DFT results

Task: estimate the r2SCAN+rVV10 result for Cd$_{3}$Hg$_{3}$S$_{4}$Se$_{2}$ (space group Cm, #8).
Answer: electron band mass 0.06 m₀

Task: estimate the PBEsol result for HfKTe$_{2}$ (space group R3m, #160) (remark: doubtful: it relaxed to a cell whose proportions differ from the given one's by over 8%).
Answer: electronic density of states near the Fermi level (within about 0.4 eV) 0.450 states/eV per atom and highest zone-center phonon frequency of the computed cell 183.6 cm^-1